DFT results

monoclinic PdPt₂AsTe in No. 11 / SCAN / density of states within about 0.2 eV of the Fermi energy 0.458 states/eV per atom